[r2SCAN+rVV10] Bi₂SeS₂ (Pnma): hydrogenic acceptor binding energy = 12.9 meV, a_B* of a hydrogen-like acceptor = 10.7 Å, hydrogenic donor binding energy = 2.4 meV, donor Bohr radius = 51.4 Å, ε_static (point-charge screening) = 54.2
[DFT (r2SCAN)] TaCu₂AgTe₂S₂ (P222): net magnetic moment μ = 0.00 μ_B/atom
[DFT (r2SCAN)] indium tungsten nitride In₂W₆N₉ (P6̄2m): D_calc = 10.20 g/cc, E_coh per atom = 6.01 eV per atom, D(E_F) = 0.116 per eV per atom
[r2SCAN+rVV10] rubidium lead bromide Rb₂PbBr₄ (Pbam): ΔE_f = -1.60 eV per atom